Simulation summary

r2SCAN gives NaPtCd₂ (No. 225) a reflectance (450 nm) of 48 %, a reflectance (550 nm) of 64 %, a reflectance (633 nm) of 78 % and a reflectance (650 nm) of 80 %.